First-principles data

HgCd3STe3 [P3m1]; PET-OMat-S (machine-learned potential); lowest optical-branch frequency at the BZ center (negative for an imaginary mode): 21.36 cm⁻¹
Ni2PtTiSi4 [Pm]; DFT-PBEsol; E_f: -0.50 eV/atom
rock-salt TiN [Fm-3m], +1.6% strain along the [001] axis, no transverse cell relaxation; DFT-r2SCAN; calculated VBM–CBM gap: 0.00 eV; vs experimental value: unstrained TiN (rock-salt (B1), Fm-3m): band gap 0 eV (a metal, no gap)
HfSnO4 [Cm]; DFT-r2SCAN; E_f: -2.72 eV/atom
Ga5PAs4 [I-4]; GW (G0W0 from PBE); calculated VBM–CBM gap: 1.20 eV; vs experimental value: GaP0.2As0.8 (alloy, F-43m): band gap 1.65 eV (300 K, direct, electroreflectance)
Cu3In2AlO6 [C2/m], +2% biaxial strain in the (001) plane; DFT-PBEsol; average volume per atom: 12.6 Å3/atom
Hf2PbBaO6 [P4/mmm], P = 5 GPa; DFT-PBEsol; average volume per atom: 13.7 Å3/atom
BiPtY [P42/mmc]; SevenNet-0 (machine-learned potential); E_f: -0.84 eV/atom